DFT results

compound  symmetry  theory  energy of formation [eV/atom]
Rb3Se2S  P-62m, #189  r2SCAN+rVV10  -1.10
Fr2SnPoS2  C2/m, #12  r2SCAN+rVV10  -0.97
Rb2TlF3  C2/m, #12  r²SCAN  -2.52
Na3LuI6  C2, #5  r2SCAN+rVV10  -1.49
LaAu3Zn4  P4/mmm, #123  r²SCAN  -0.45
Tl2AgICl4  P2/m, #10  r2SCAN+rVV10  -0.80
Y2MgZn3Ga4  P-4m2, #115  r²SCAN  -0.48
SmCoIn5  P4/mmm  r²SCAN  -0.34
CoV5(PO4)6  P1, #1  r2SCAN+U  -2.43
Rb2Ge2Se5  C2/c, #15  r2SCAN+rVV10  -0.81
K2TbTmS4  P2/m, #10  r2SCAN+rVV10  -2.20
C6H8Br2HgN2  P-1  r2SCAN+rVV10  -0.14
Zn2(HPO3)2·5H2O  P-1, #2  r²SCAN  -1.35
NbV3Pd12  P4/mmm, #123  r²SCAN  -0.31
V5FeRu6  Cmmm  r²SCAN  -0.28
C6H6CuN5  Pmmn, #59  r2SCAN+rVV10  0.10